First-principles data

[DFT-PBEsol] Hg3Tl [Pm-3m], r2SCAN structure: Sharvin conductance per unit area through the (001) plane = 0.528 ×10¹⁵ S/m², Sharvin conductance per unit area through the (110) plane = 0.530 ×10¹⁵ S/m², Sharvin conductance per unit area through the (111) plane = 0.538 ×10¹⁵ S/m²
[DFT-r2SCAN] wurtzite Al0.67Sc0.33N with As on 2.08% of the anion sites, stress-free, one quasi-random Al32Sc16N47As cell (remark: the same calculation in r2SCAN+rVV10 missed its lab check): thickness-extensional coupling factor squared, k_t² = 17.0 %
[RPBE//r2SCAN+rVV10] otherwise hydrogen-covered Si₀.₇₅Ge₀.₂₅(001)-(2×1) surface, epitaxially strained to the Si lattice parameter (−1.0%), reaction SiHCl3(g) → SiHCl2* + Cl* (dissociative adsorption; SiHCl2 goes to the Ge atom and Cl to the Si atom) at the two atoms of one dimer (bare Si and bare Ge), surface supercell of 2.36 nm² (remark: r2SCAN+rVV10 missed its lab check on barriers; one random arrangement of the alloy): barrier height referenced to the adsorbed state = 0.40 eV, transition-state energy relative to the separated reactants = 0.55 eV, activation energy for the back reaction = 1.76 eV, overall kinetic barrier (largest cumulative energy climb between any state and a later one) = 0.55 eV
[rev-vdW-DF2] Ir(ads) on Ir(111) (I precoverage: 5.8 atoms per nm²), A = 1.03 nm²: net QTAIM charge on the adsorbate = -0.07 e, change in work function due to adsorption = 0.01 eV, upper end of the adsorbate's harmonic vibrational spectrum = 136 cm^-1
[r2SCAN+rVV10//rev-vdW-DF2] C(CH₂CH₃)(O)CHCHCHCH ring adsorbed on Ru(10-15) (remark: the same calculation in rev-vdW-DF2 missed its lab check): formation energy relative to CH₄(g), H₂O(g) and H₂(g) = 5.52 eV
[PBEsol ΔSCF on r2SCAN+rVV10 geometries] clean NiAl(110) slab, C atom (in C4H10Ga; bonded to 2 H, C and Ga; one of 2 alike) of reacted GaEt3 (split into C4H10Ga (on Al and Ni) and C2H5 (on Al and Ni)), surface concentration Γ = 1.08 nm⁻² (remark: its lab check passed, but had no case like this; other products may be lower): binding energy of the C 1s photoemission line (zero at the Fermi level, calibrated using one measured line) = 283.52 eV
[r2SCAN+rVV10] Mn_W with adjacent adsorbed H in monolayer 2H-WSe₂ without substrate (remark: the same atoms are lower as another defect; not checked against measurements): formation energy when neutral (from α-Mn, H2 gas and bcc W) = 1.89 eV
[PBEsol on rescaled r2SCAN geometries] V2N [P-31m]: ΔHf = -1.12 eV/atom; vs experiment: formation enthalpy = -264.5 kJ/mol (298 K)
[HSE06 ΔSCF on r2SCAN+rVV10 geometries] Ge(100)-p(2×2) (clean, buckled dimers), surface Ge atom (bonded to 3 Ge, and to Br of the adsorbate; 0.5 Å below the adsorbate-free surface's top heavy atom) beside reacted HBr (split into Br (on Ge) and H (on Ge)), surface concentration Γ = 0.78 nm⁻² (remark: its lab check passed, but had no case like this; a 3p hole stands in for the 3d one; other products may be lower): binding energy Eb of the germanium 3d5/2 level with respect to the vacuum level of the surface without adsorbates (calibrated to one measured line) = 34.22 eV, EB(Ge 3d5/2) − EB(substrate Ge 3d5/2) = 0.40 eV
[DFT-HSE06] CuAu-I ordered InGaAs2 [P-4m2], Tc on Ga's site, net spin 1 μB at charge +1 and 0 μB at charge 0: total mass-weighted distortion ΔQ (+1/0) = 1.17 amu^½ Å, maximum displacement of any atom between the q = +1 and q = 0 geometries = 0.03 Å
[PBE0-D3(BJ)//ωB97X-D3(BJ)] electron-impact fragmentation of CF₂ClBr gas into the cation CFClBr⁺ and the atomic anion F⁻ (remark: not checked against measurements): thermochemical reaction threshold ΔE(0 K) = 9.61 eV
[LAK on r2SCAN geometries] InGaZnO₄ in a low-density amorphous state at 4.75 g/cm³, O atom (bonded to 1 In, 1 Ga and 2 Zn at 1.89 to 2.41 Å), quenched, defect-free, sample ID 6 (remark: such values missed their lab check; a learned potential made the glass): ¹⁷O QCC (C_Q) = -2.75 MHz